Computed values

amorphous InGaZnO4, O atom (neighbours Ga at 1.85 Å (which has 3 O), Ga at 1.89 Å (4 O), In at 2.13 Å (6 O); 3.24 Å from the defect) at an O vacancy (charge +1; the missing O was bonded to 2 Ga and 1 Zn; nearest metals Ga at 2.3 Å, Zn at 2.7 Å, Ga at 3.2 Å, Ga at 3.3 Å and Zn at 3.5 Å) by LAK on r²SCAN geometries (remark: a learned potential made the glass; this form is never the stable one in HSE06) => integrated s spin density within the atom's PAW sphere 0.006 electrons, p contribution to the atom's net spin in its projector augmented-wave (PAW) sphere 0.056 electrons
Σ9 (111)/(-1-15)[1-10] asymmetric tilt grain boundary in fluorite NiSi2 by GGA-PBEsol (remark: not checked against measurements; a lower structure may exist) => grain boundary energy per unit area 0.848 J/m2
6-atom Sb cluster on the bare α-Al2O3(0001) surface, unreacted with the surface by HSE06+D3(BJ)//r²SCAN+rVV10 (remark: the same calculation in r2SCAN+rVV10 missed its lab check; the flat form isn't level) => energy of the heaped or upright form less the flat-lying form -0.80 eV
a shorted capacitor of tetragonal (P4mm) PbTiO3 (001) between Pt(001) electrodes, 25 cation planes thick, ending in PbO, fcc Pt strained to fit the film, abrupt single-domain model, planes counted from the interface that the polarization points away from by r²SCAN+rVV10 (remark: not checked against measurements) => N(EF) in cation plane 7 8e-06 per eV per cation, N(EF) in cation plane 8 2.2e-06 per eV per cation, N(EF) in cation plane 9 5.8e-07 per eV per cation, N(EF) in cation plane 10 1.3e-07 per eV per cation, N(EF) in cation plane 11 5.1e-08 per eV per cation, N(EF) in cation plane 12 1.1e-08 per eV per cation
a-Si3N4 with 4.3 NH2/nm² and 4.3 NH/nm², reaction N-H* + MoCl5 → N-MoCl4* + HCl at a full inhibitor layer of dichlorodimethylsilane (bound by SiMe2Cl2 + H* → SiC2H6Cl* + HCl; 2.6 per nm²), less one molecule per cell,, 1.16 nm² cell by HSE06-D3(BJ)//r²SCAN+rVV10 (remark: not checked against measurements; its edge-sharing tetrahedra may be unusually reactive; one patch of a glass that a learned potential made; the slab has a lower form) => TS energy relative to separated reactants -0.27 eV, ETS − EIS, with the adsorbed state as initial state (IS) 1.12 eV, ΔETS = ETS(with inhibitor) − ETS(without inhibitor), best site on each surface 1.00 eV, energy of the adsorbed products relative to the separated reactants -1.41 eV, energy of the separated products relative to the separated reactants -1.06 eV
clean Ru(0001), surface Ru atom (bonded to 9 Ru, and to Cl of the adsorbate; level with the adsorbate-free surface's top heavy atom; one of 3 alike) beside the adsorbed product of the step MoO2Cl2 → MoO2Cl* + Cl*, coverage 0.99 per nm² by PBEsol ΔSCF on r²SCAN+rVV10 geometries (remark: its lab check passed, but had no case like this; the product may have lower forms) => Ru 3d5/2 BE (vs. EF, one-point calibration to experiment) 279.76 eV, Ru 3d5/2 chemical shift referenced to the substrate's own Ru 3d5/2 line -0.23 eV
cubic rhodium (Rh) [Fm-3m, no. 225], suspended (111)-oriented film, 1.1 nm in thickness,, 5 atomic layers, with 8 Cl atoms/nm² adsorbed in an ordered layer on the top face, 300 K, current along [1-21] by r²SCAN (remark: not checked against measurements; the adsorbed atoms are so close that they probably repel and overlap) => conductance per unit width in the ballistic limit 21.8 G₀/nm, ballistic conductance per unit cross-sectional area 1.54 ×10¹⁵ S/m², ballistic conductance per unit area relative to bulk 0.667, (σ/τ)/(σ/τ)_bulk at equal constant τ 0.471
gas-phase DEA channel Ru(CO)4(N2) + e⁻ → Ru(CO)3(N2)⁻ + CO by ωB97M-V//ωB97X-D3(BJ) (remark: not checked against measurements) => thermodynamic threshold (T = 0 K) -0.23 eV
Al3Ti(110), Al-terminated: cyclo[CCCCHCHCH]* → CCHCHCHCC* by rev-vdW-DF2 (remark: the saddle has no imaginary mode on a rigid slab) => dTS(C–C) of the breaking bond 2.69 angstrom, q_ads(TS), net Bader charge -3.37 e, ZPE correction to Ea,fwd -0.07 eV
p(2×2) asymmetric-dimer structure of clean Si0.5Ge0.5(100), reaction Ge2H6 → GeH2* + H* + GeH3* (in which further bonds part too), 1.22 nm² cell by optB88-vdW//r²SCAN+rVV10 (remark: not checked against measurements; one random arrangement of the alloy; other bonds change too) => energy of the adsorbed products relative to the separated reactants -1.89 eV
single ruthenium adatom on Cu(100) whose surface layer is a quarter Ga by transition-state theory on r²SCAN+rVV10 (remark: not checked against measurements; the added element's arrangement is assumed) => hopping rate per path in the easiest direction at 25 °C 0.0053 s⁻¹, hopping rate per path in the easiest direction at 100 °C 5.0 s⁻¹, hopping rate per path in the easiest direction at 250 °C 13000 s⁻¹, hopping rate per path in the easiest direction at 400 °C 970000 s⁻¹
a free-standing (010) film of 4 cation layers cut from polar orthorhombic (Pca21) HfO2, polar axis c, bare by r²SCAN+rVV10 (remark: not checked against measurements; it may have no barrier to the lower form; only metastable) => average nearest-neighbour bond length in cation plane 1 counted inwards from the surface (mean of upper and lower faces) 2.075 angstrom, average nearest-neighbour bond length in cation plane 2 counted inwards from the surface (mean of upper and lower faces) 2.131 angstrom
P21/c monoclinic phase of ZrO2 with Sc dopants on 3.12% of cation sites and Nb co-dopants on 3.12%, stress-free, one quasi-random Zr30ScNbO64 cell by r²SCAN+rVV10 => mean Sc charge state from Bader partitioning, positive for electron loss 2.13 e, mean Zr charge state from Bader partitioning, positive for electron loss 2.68 e, mean Nb charge state from Bader partitioning, positive for electron loss 2.88 e, mean O charge state from Bader partitioning, positive for electron loss -1.34 e
Sn at the Σ5 (210)[001] symmetric tilt grain boundary in fcc Ir, substituting on the most compressed Ir site, one solute atom per 0.83 nm² by r²SCAN (remark: this method missed its lab check) => E_seg relative to a substitutional site in bulk Ir (negative if bound) -0.01 eV
Mg at the coincidence interface of Cu(111) with cubic (3C) SiC(111) terminated by Si, one solute atom per 0.72 nm², matched at 13:9 surface cells, rotated by 13.9°, SiC strained by -1.4% and -1.4% by GGA-PBEsol (remark: the same calculation in r2SCAN missed its lab check; an idealized interface, with no sites tried inside the SiC; the conductor would break within itself first) => Rice-Wang change in work of separation per solute atom, solute on the Cu fracture surface (negative if embrittling) -0.41 eV
free pair of neutral calcium and strontium atoms, lowest electronic state found by scalar-relativistic r²SCAN => HOMO energy at 0.6 Å -3.37 eV, HOMO energy at 0.7 Å -3.26 eV, HOMO energy at 0.8 Å -3.54 eV, HOMO energy at 0.9 Å -4.40 eV, HOMO energy at 1 Å -3.91 eV, HOMO energy at 1.1 Å -3.59 eV
aqueous-phase Si–H scission by HF2⁻ in the SiH(SiH3)2-H cluster model of Si, no further explicit waters, etchant at 1 mol/L, associative path by ωB97M-V/SMD//B3LYP-D4 (remark: this method missed its lab check; with so few waters the separated reactants lie too high, so the etchant seems too reactive) => Δ‡G at 25 °C (greatest increase from the reactants or any preceding local minimum) 75.1 kJ/mol, log10 of the per-bond transition state theory rate in s⁻¹ at 25 °C in 1 M etchant -0.4, decimal logarithm of the second-order Eyring rate coefficient per bond in dm³ mol⁻¹ s⁻¹ at 25 °C and infinite dilution -0.4
Heusler LiAg2In [Fm-3m] by r²SCAN + Boltzmann transport with electron-phonon scattering (remark: this method missed its lab check) => intrinsic (phonon-limited) resistivity ρ at 295 K 7.35 uOhm cm, EMFP at 295 K (ρλ product / phonon-limited resistivity) 12.9 nm
reaction MoH2(cyclo[CCHCHCHCH])(Cp)* → MoH2(Cp)* + cyclo[CCHCHCHCH]* on Mo(111) by RPBE//rev-vdW-DF2 => Ea from the adsorbed reactant 0.47 eV
gas-phase reaction CH3CH2CH2CH3 → 2 C2H5 by rev-vdW-DF2//PBE0-D3(BJ) => ΔH_rxn at 298 K 355.3 kJ/mol
bare monoclinic WO3(001), ordered monolayer of the thiol C8H18S (R-SH → RS* + H*, R = octyl, H* on a surface anion), 3.69 molecules per nm², 2 per cell by rev-vdW-DF2 (remark: not checked against measurements; protons moved, so the layer isn't quite the equation's product) => average reaction energy per adsorbate (uncoated surface and gas as reference, negative = favourable) -1.51 eV, ΔE_rxn per unit area (vs uncoated surface + gas, negative if exothermic) -5.6 eV/nm²
bare NiAl(110), Mo(CO)6 adsorbed, 0.92 nm² cell, gas at 10 Pa by transition-state theory on rev-vdW-DF2//r²SCAN+rVV10 (remark: not checked against measurements) => log10 of the fractional coverage of physisorbed or chemisorbed intact molecules in equilibrium with the gas at 250 °C, not counting reactions -10.8
GaTe (monolayer, freestanding) with CH in place of one tellurium atom by r²SCAN+rVV10 + SOC (remark: such values missed their lab check) => (0/+1) donor level above the valence band -0.28 eV, (0/+1) donor level below the conduction band 1.99 eV, (+1/0) transition level referenced to vacuum -5.68 eV, (-1/0) acceptor level above the valence band 0.37 eV, (-1/0) acceptor level below the conduction band 1.34 eV, (0/-1) transition level referenced to vacuum -5.04 eV
slab model of the orthorhombic Pca21 ZrO2 (001) surface (free-standing, 6 cation layers), polar axis c, 1×2 cell, with 3 × (F⁻ added on the positive face and O replaced by F on the negative face) per 53 Å² cell by HSE06 on r²SCAN+rVV10 geometries (remark: not checked against measurements; includes the effect of the field from its faces' net charge) => slab excess energy over the bulk crystal and isolated HF and H2O at 0 K, divided by the combined area of both faces 0.378 J/m2, E_rel w.r.t. bulk monoclinic P21/c, HF(g) and H2O(g) at 0 K 167.6 meV per cation